Calculated properties

amorphous SiO2 with 4.1 OH per nm², bis(ethylcyclopentadienyl)ruthenium adsorbed on a full inhibitor layer of (3-aminopropyl)triethoxysilane (bound by APTES + H* → SiC7H18NO2* + C2H6O; 1.4 per nm²), 1.45 nm² cell | transition-state theory on HSE06-D3(BJ)//r2SCAN+rVV10 (remark: not checked against measurements; one patch of a glass that a learned potential made; the slab has a lower form; with estimated vibrations) | Arrhenius activation energy of molecular desorption (250 °C) 0.78 eV | log10 of the rate constant of molecular desorption in s⁻¹ (150 °C) 8.9 | log10 of the rate constant of molecular desorption in s⁻¹ (250 °C) 10.7 | log10 of the rate constant of molecular desorption in s⁻¹ (350 °C) 11.9
the gas-phase ion-pair formation e⁻ + HfMeCl → HfMe⁺ + Cl⁻ + e⁻ | r2SCAN-D4//ωB97X-D3(BJ) (remark: not checked against measurements) | thermochemical threshold energy at 0 K 8.05 eV
SiH3OCH3 adsorbed on Si-terminated TaSi2(10-12) | r2SCAN+rVV10//rev-vdW-DF2 (remark: the same calculation in rev-vdW-DF2 missed its lab check) | adsorption energy (negative if bound) -1.28 eV | formation energy (against CH4(g), H2O(g), SiH4(g) and H2(g)) -0.72 eV
gas-phase dissociative ionization e⁻ + SnMe3Et → SnMe2Et + CH3⁺ + 2 e⁻ | B2GP-PLYP-D3(BJ)//ωB97X-D3(BJ) (remark: not checked against measurements) | thermochemical threshold energy at 0 K 12.69 eV
amorphous InGaZnO_x (In/Ga/Zn molar ratio 1/4/1), O atom (bonded to 3 Ga at 1.84 to 1.98 Å), pristine structure from quench run 1 | r²SCAN (remark: such values missed their lab check; a learned potential made the glass) | quadrupole coupling C_Q of ¹⁷O 6.16 MHz | field-gradient asymmetry η 0.31
fully OH-covered Si-face 4H-SiC(0001) surface (one OH on each surface Si), band of the rock of CH3 bonded to Si (mixed with the Si-O stretch of OH bonded to Si; the highest in wavenumber of 3 such; 4 modes per cell) at the reacting site after the step O-H* + SiMe3(NMe2) → O-SiMe3* + HNMe2, simulation cell of 1.0 nm² | r2SCAN+rVV10 (remark: an idealized termination; the product may have lower forms) | harmonic wavenumber (intensity-weighted mean) 858 cm-1
HfSi<sub>2</sub> (#63), chlorine at the silicon position, Si site, Wyckoff 4c, nearest neighbor Si, d<sub>NN</sub> = 2.39 Å | r2SCAN + defect scattering theory (remark: not checked against measurements) | residual resistivity in the dilute limit (averaged over directions) 33.1 μΩ cm per at.% | residual resistivity in the dilute limit (along a) 22.4 μΩ cm per at.% | residual resistivity in the dilute limit (along b) 58.6 μΩ cm per at.% | residual resistivity in the dilute limit (along c) 18.2 μΩ cm per at.%
Br-substituted 2H-MoSe<sub>2</sub> (P63/mmc, 1.56% of Se replaced, N_Br = 5.0×10²⁰ cm⁻³), periodically doped bulk layered solid, neutral dopants, cell held at the pristine r2SCAN+rVV10 size and shape, no spin-orbit interaction | TASK on r2SCAN+rVV10 geometries (remark: not checked against measurements; its carriers are neither clearly free nor bound; the conduction band edge is ill-defined) | shift on doping of the lowest level into which the conduction band edge splits (majority spin) -0.211 eV | spectral weight of the lowest level into which the conduction band edge splits (majority spin) 18 % | shift on doping of the second-lowest level into which the conduction band edge splits (majority spin) -0.091 eV | spectral weight of the second-lowest level into which the conduction band edge splits (majority spin) 23 % | shift on doping of the third-lowest level into which the conduction band edge splits (majority spin) -0.024 eV | spectral weight of the third-lowest level into which the conduction band edge splits (majority spin) 37 %
reactant complex of the gas-phase reaction Si(CH3)3(N(CH3)2) + Si(OH)(CH3)(OSiH3)2 → Si(CH3)(OSiH3)2(OSi(CH3)3) + HN(CH3)2, singlet; second reactant: a molecular model of a silanol beside a methyl; surface modeled: a low-k organosilicate | PW6B95-D3(BJ)//ωB97X-D3(BJ) (remark: not checked against measurements) | enthalpy at 298 K relative to the separated reactants -44.7 kJ/mol
clean Mo(110), H2 adsorbed on a full inhibitor layer of acetic acid (bound by AcOH → C2H3O* + O* + ½ H2; 3.9 per nm²), supercell area of 1.54 nm² | r2SCAN+rVV10 | change in the cell's dipole moment on adsorption (positive if its positive end points outward) 0.00 e Å | change in work function on adsorption 0.00 eV | zero-point correction to the adsorption energy 0.05 eV | harmonic entropy of adsorption (250 °C, 1 bar) -66 J/(mol K)
decomposition of adsorbed SiHCH<sub>3</sub> to adsorbed CH<sub>3</sub> and adsorbed SiH on the Co(0001) surface | harmonic transition-state theory on r2SCAN+rVV10//rev-vdW-DF2 (remark: the same calculation in rev-vdW-DF2 missed its lab check on barriers) | log10 of the forward rate constant in s⁻¹ (200 °C) 0.1 | log10 of the forward rate constant in s⁻¹ (300 °C) 2.2 | log10 of the forward rate constant in s⁻¹ (400 °C) 3.7 | log10 of the backward rate constant in s⁻¹ (300 °C, per site at unit coverages) 7.0
H-containing amorphous SiOCN (11 at.% H, simulated as Si<sub>40</sub>O<sub>40</sub>N<sub>18</sub>C<sub>10</sub>H<sub>14</sub>), reaction Si-O + H2O → Si-OH + H-O of one molecule with one Si-O bond, one representative 1.63 Å bond in a 126° Si–O–Si linkage, with 2 O, 1 N and 1 C ligands on the attacked Si and 2 Si on the leaving O | transition-state theory on r2SCAN+rVV10 (remark: not checked against measurements; the glass is a bond-switching model; may be several orders of magnitude too high; the attacked bond doesn't fully break; no tunnelling or back reaction) | log10 of the rate constant in s⁻¹ (once the molecule is beside the bond, 25 °C) -21.3 | log10 of the rate per bond in s⁻¹ (in equilibrium with the gas at 1 bar, 25 °C) -21.3